DFT results

[DFT (LDA)] cotunnite-type SnCl2 in Pnma, Al substituting for Sn, 25% Al: total spin magnetic moment of the cell = 1 μB, maximum spin magnetic moment on a single atom = 0.248 μB
[DFT-PBE] CaMn2Ge2 in I4/mmm, (100) surface, 3.9 Å film: magnetic moment = 1.29 μB per atom
[DFT-r2SCAN] purple plague (AuAl2) in Fm-3m, (111) surface, 6.9 Å film: calculated band gap Eg = 0.00 eV [observed: bulk AuAl2 (Fm-3m): band gap = 0 eV (a metal, no gap)]
[HSE06+D3(BJ)] KCdSb in P4/nmm, (100) surface, 11.9 Å film: conduction band minimum below the vacuum level = 2.87 eV
[DFT (LDA)] MgPbO2 in P4mm, sheet, 1 layer (remark: doubtful): conduction band minimum below the vacuum level = 2.38 eV
[DFT-PBEsol] Hf4S5Se7Zr2, isolated sheet: E_f = -1.43 eV/atom
[DFT-PBE] orthorhombic digold trioxide (010) surface in Fdd2, 6.4-Å-thick slab (remark: doubtful: it includes the strain energy of another functional's geometry): E_surf = 1.32 J/m2
[DFT (LDA)] MoSi2-type CuHf2 (110) surface, 6.6-Å-thick slab: E_surf = 2.22 J/m2
[PET-OMAD-S (machine-learned potential)] monoclinic ordered RuGe0.5Si0.5 in P21: min. optical phonon freq. at Γ (imag. as negative) = 124.4 1/cm
[rSCAN] HfZrTi2Mo2N6 in Pm (remark: doubtful: it includes the strain energy of another functional's geometry): E_f = -1.46 eV/atom
[DFT (LDA)] hexagonal SSeV in P63mc, isolated sheet, 1L nanosheet: electronic density of states near the Fermi level (within about 0.2 eV) = 0.762 states/eV per atom, spin polarisation of the electronic states near the Fermi level = -7.92 %, maximum spin magnetic moment on a single atom = 0.590 μB
[PBE+D3(BJ)] AlN in F-43m, (110) surface, 7.7 Å film: ionization potential = 5.40 eV [observed: AlN (P63mc): ionisation energy = 9.5 eV (air-exposed epitaxial film, unchanged after sputter and anneal, synchrotron ARUPS)]
[revPBE+D3(BJ)] Ga2AlAs3 in Pm: directional harmonic mean hole mass ⟨1/mh*⟩⁻¹ = 0.135 m_e
[DFT-PBE] orthorhombic Al4NbTi (010) surface in Amm2, 7.8-Å-thick slab: average nearest-neighbor distance = 2.723 Å, slab thickness between the outermost nuclei = 6.109 Å, shortest interatomic distance = 2.653 Å
[SevenNet-l3i5+D3(BJ) (machine-learned potential)] rhombohedral CdCs2O6S2 in R-3m: mean atomic volume = 18.0 A^3/atom
[DFT-r2SCAN] trigonal Hg3STe2 in P3m1: mean atomic volume = 32.3 A^3/atom
[MACE-MPA-0 (machine-learned potential)] cubic BaO6SnSrZr in F-43m: Voigt–Reuss–Hill shear modulus = 84.65 GPa, Young's modulus E in the Hill approximation = 212.3 GPa, Poisson's ratio from the Hill-averaged bulk and shear moduli = 0.254, longitudinal sound velocity vl (polycrystalline) = 6.531 km/s, transverse wave speed cT in a polycrystalline solid = 3.749 km/s, Debye temperature derived from elastic moduli = 506.8 K
[DFT-r2SCAN] monoclinic sodium bisulfide in P21/m, neutral native H interstitial, periodic cell with 36 atoms: maximum host-atom displacement Δr_max = 0.362 Å
[DFT-PBE] tetragonal Li6O4Zn in P42/nmc: calculated width of the largest electronic gap close to EF = 3.604 eV, calculated HOMO-LUMO energy gap ΔEHL = 3.604 eV
[r²SCAN+D3(BJ)-ATM] trigonal N4Nb2TaZr (11-20) surface in P3m1, 6.0-Å-thick slab: work function = 3.91 eV
[DFT-HSE06] trigonal ordered In0.5Ga0.5S0.25Se0.75 in P3m1, Ga-site Cd (next to 1 Ga and 3 Se), doped with 25% cadmium (remark: doubtful): total spin magnetic moment of the cell = 0.125 μB, maximum spin magnetic moment on a single atom = 0.033 μB
[DFT-PBE] delta′-niobium(III) nitride, N-site O, 1 of 18 replaced: electronic density of states near the Fermi level (within about 0.4 eV) = 0.189 states/eV per atom
[DFT (LDA)] CdSiCTe in R3m: electronic density of states near the Fermi level (within about 0.2 eV) = 0.179 states/eV per atom, Fermi velocity averaged over the Fermi surface = 3.160 10⁵ m/s
[DFT-r2SCAN] cubic ordered InSb0.25P0.75 in P-43m, P-site S, 1 of 12 replaced: a = 6.083 Å, average bond length at the dopant site (4 nearest neighbors) = 2.678 Å, lattice volume change on a per-atom basis = 0.767 %